Computed values

crystal, symmetry, method, remark, result
Mg3Y3Pd2Au, "P-62m, No. 189", PET-MAD-S 1.6 (machine-learned potential), -, minimum optical phonon frequency ω_min at the Γ point (imaginary modes negative) 71.27 cm^-1
NbMnCoGa, "F-43m, No. 216", DFT-PBEsol, -, minimum optical phonon frequency ω_min at the Γ point (imaginary modes negative) 207.0 cm^-1
CaMgGe, "P4/nmm, No. 129", PET-OMat-S+D3(BJ) (machine-learned potential), -, minimum optical phonon frequency ω_min at the Γ point (imaginary modes negative) 103.5 cm^-1
PbMn2Cl6, "P-31m, No. 162", PET-OMat-S (machine-learned potential), -, minimum optical phonon frequency ω_min at the Γ point (imaginary modes negative) 45.86 cm^-1
NbGaF6, "Fm-3m, No. 225", DFT-PBEsol, -, minimum optical phonon frequency ω_min at the Γ point (imaginary modes negative) -29.44 cm^-1; average ε_∞ 2.220; orientationally averaged refractive index in the long-wavelength limit 1.490; birefringence (n_e − n_o) 0.000
Pd3AuCu, "C2/c, No. 15", SevenNet-0 (machine-learned potential), -, minimum optical phonon frequency ω_min at the Γ point (imaginary modes negative) 36.44 cm^-1
CoNi5Zn6, "Cmmm, No. 65", PET-OMat-S (machine-learned potential), -, minimum optical phonon frequency ω_min at the Γ point (imaginary modes negative) 70.55 cm^-1
Hf3PtS8, P2/m, MACE-MPA-0+D3(BJ) (machine-learned potential), -, minimum optical phonon frequency ω_min at the Γ point (imaginary modes negative) 47.22 cm^-1
HfV6Ge6, "P6/mmm, No. 191", DFT-PBEsol, -, minimum optical phonon frequency ω_min at the Γ point (imaginary modes negative) 100.0 cm^-1
NiAgAl2, "P4/mmm, No. 123", DFT-PBEsol, -, minimum optical phonon frequency ω_min at the Γ point (imaginary modes negative) 93.97 cm^-1
In2TiF6, C2/m, DFT-r2SCAN, doubtful: it relaxed to a cell whose proportions differ from the given one's by over 8%, minimum optical phonon frequency ω_min at the Γ point (imaginary modes negative) 26.27 cm^-1
SnHgS2, "P-1, No. 2", DFT-PBEsol, -, minimum optical phonon frequency ω_min at the Γ point (imaginary modes negative) 27.25 cm^-1
TiSnPtSe6, "P312, No. 149", rVV10, -, minimum optical phonon frequency ω_min at the Γ point (imaginary modes negative) -65.69 cm^-1
NbTi2SnS8, C2, rVV10, -, minimum optical phonon frequency ω_min at the Γ point (imaginary modes negative) -64.65 cm^-1
Ca3AgIn2, "P4/mmm, No. 123", PET-OMAD-S (machine-learned potential), -, minimum optical phonon frequency ω_min at the Γ point (imaginary modes negative) 61.50 cm^-1
Mg2Sc2Pd, "I4/mmm, No. 139", DFT-PBEsol, -, minimum optical phonon frequency ω_min at the Γ point (imaginary modes negative) 104.0 cm^-1